Computed values

Crystal & System & Functional & Remark & Result \\
\hline
a Si dangling bond (backed by three C) near the interface of SiO2 on the polar faces of 4H-SiC & 0.8 Å into the 4H-SiC from interface 1, the Si face, (0001), of 4H-SiC against SiO2, total charge 0, reaction: Si-H + HCl → Si-Cl + H2 & HISS & one path at one site in one model; not checked against measurements & forward activation energy 1.71 eV; reverse activation energy 1.40 eV; energy of the final state relative to the initial state 0.31 eV \\
Si dangling bond back-bonded to three O atoms near the SiO2/Si(110) interface & 4.3 Å into the amorphous SiO2 from interface 2, total charge 0, reaction: Si• + HF → Si-F + H & RPBE & one path at one site in one model; the released atom ends up bonded, not free; may include a change elsewhere in the stack; the reactants have a lower arrangement; not checked against measurements & forward activation energy 0.07 eV \\
dangling bond of O3≡Si• type near the SiO2/Si0.75Ge0.25(001) interface (Si0.75Ge0.25 strained to Si) & 3.6 Å into the amorphous SiO2 from interface 2, total charge 0, reaction: Si-H + H′2 → Si-H′ + HH′ & HISS & one path at one site in one model; the same calculation in HSE06 missed its lab check & forward activation energy 2.52 eV; reverse activation energy 2.85 eV; energy of the final state relative to the initial state -0.33 eV \\
Ge dangling bond back-bonded to two Ge and one O near the GeO2/Ge(001) interface & 0.9 Å into the Ge from interface 1, total charge 0, reaction: Ge-H → bare Ge + H in a nearby bond & RPBE & one path at one site in one model; more than one step, with one saddle converged; not checked against measurements & forward activation energy 1.61 eV; reverse activation energy 0.58 eV \\
defect-free O site near the all-amorphous interface of SiO2 on InGaZnO4, atomistic model 2 & 3.2 Å into the amorphous InGaZnO4 from interface 1, total charge +1, reaction: O-H → H on another O, sought towards the channel's middle & HISS & one path at one site in one model; not checked against measurements & forward activation energy 0.46 eV; reverse activation energy 1.18 eV; energy of the final state relative to the initial state -0.71 eV \\
regular Al–O bond near the interface between amorphous InGaZn4O7 and amorphous Al2O3 on top of it & 2.9 Å into the amorphous Al2O3 from interface 1, total charge 0, reaction: Al-O + H2O → Al-OH + H-O & r²SCAN+rVV10 & one path at one site in one model; the bonds that change differ from those named; more than one step, with one saddle converged; not checked against measurements & forward activation energy 1.20 eV; reverse activation energy 0.76 eV \\
an O vacancy near the interface of HfO2/SiO2 on Si(001) & 4.5 Å into the amorphous HfO2 from interface 2, the first interface of SiO2 with HfO2, total charge 0, reaction: the O vacancy + H2 → 2 H on its cations & RPBE & one path at one site in one model; not checked against measurements & forward activation energy 0.31 eV; reverse activation energy 1.69 eV; energy of the final state relative to the initial state -1.38 eV \\
an O vacancy near the interface of amorphous HfO2 on amorphous InGaZnO4 & 0.8 Å into the amorphous InGaZnO4 from interface 1, total charge +2, reaction: H in the O vacancy + H on a nearby anion → the vacancy + H2 & r²SCAN & one path at one site in one model; not checked against measurements & forward activation energy 1.43 eV; reverse activation energy 0.49 eV; energy of the final state relative to the initial state 0.94 eV \\
an O vacancy near the interface of amorphous HfO2 on amorphous In3GaZn2O8 & 2.0 Å into the amorphous HfO2 from interface 1, total charge +1, reaction: H in the O vacancy → the vacancy + H on a nearby anion & r²SCAN & one path at one site in one model; may include a change elsewhere in the stack; not checked against measurements & forward activation energy 1.87 eV \\
a Si dangling bond (backed by three N) near the interface of Si3N4 on the polar faces of Al0.25Ga0.75N & 1.0 Å into the amorphous Si3N4 from interface 2, the N face, (000-1), of Al0.25Ga0.75N against Si3N4, total charge 0, reaction: Si• + H2 → Si-H + H & LC-ωPBE & one path at one site in one model; not checked against measurements & forward activation energy 0.60 eV \\
Si DB with N_2O backbonding near the Si4O5N2/Si(001) interface & 1.9 Å into the amorphous Si4O5N2 from interface 1, total charge 0, reaction: Si-H + HF → Si-F + H2 & HSE & one path at one site in one model; not checked against measurements & forward activation energy 1.75 eV; reverse activation energy 2.67 eV; energy of the final state relative to the initial state -0.93 eV \\
near-interfacial V_O in an amorphous Al2O3/InGa3Zn2O8 bilayer, both layers amorphous & 5.1 Å into the amorphous Al2O3 from interface 2, total charge +1, reaction: H in the O vacancy → the vacancy + H on a nearby anion & HISS & one path at one site in one model; not checked against measurements & forward activation energy 2.08 eV \\
regular In–O bond near the interface between amorphous InGaZnO4 and amorphous Al2O3 on top of it & 3.3 Å into the amorphous InGaZnO4 from interface 2, total charge 0, reaction: In-O + H2 → In-H + H-O & HSE & one path at one site in one model; may include a change elsewhere in the stack; not checked against measurements & forward activation energy 0.95 eV \\
regular Hf-O bond near the interface of monoclinic HfO2(001) on amorphous SiO2 & 0.3 Å into the monoclinic HfO2 from interface 1, total charge 0, reaction: Hf-O + H2O → Hf-OH + H-O & r²SCAN+rVV10 & one path at one site in one model; not checked against measurements & forward activation energy 1.49 eV; reverse activation energy 0.87 eV; energy of the final state relative to the initial state 0.62 eV \\